r2SCAN ΔSCF on r2SCAN+rVV10 geometries predicts that a surface W atom (bonded to H and 10 W, and to C and Zr of the adsorbate; level with the adsorbate-free surface's top heavy atom) beside reacted Zr(NMe2)4 (split into C8H23N4Zr (on W) and H (on W)) on pristine W(110) (coverage 0.88 per nm²) (remark: its lab check passed, but had no case like this; other products may be lower) has a binding energy of the W 4f7/2 photoemission line (zero at the Fermi level, calibrated using one measured line) of 31.16 eV, a ΔE<sub>B</sub>(W 4f7/2) relative to the substrate line of -0.23 eV, an initial-state contribution to the W 4f7/2 core-level shift relative to the substrate peak of -0.13 eV and a final-state term of ΔE<sub>B</sub>(W 4f7/2) relative to the substrate peak of -0.10 eV.